[PBE+D3] ordered LiGa0.5Al0.5O2 (C2/m), +2% (001) biaxial strain: electron effective mass = 0.45 electron masses